Ca2WMoO6 (P2_1/c) was studied in HSE, where its theoretical E_gap equals 1.16 eV.

Within r²SCAN, SmYb4O(BO3)3 (Cm) is found to have an average Bader volume per Sm atom of 15.9 Å^3, an average Bader volume per Yb atom of 14.7 Å^3, an average Bader volume per B atom of 1.7 Å^3 and an average Bader volume per O atom of 14.9 Å^3.

Within r²SCAN, La2AlGe2 (C2/c) is found to have a K0 of 71 GPa.

Within r²SCAN, TiTaNi (Fmmm) is found to have a magnetization of 0.036 T and a spin polarization at the Fermi level of -10 %.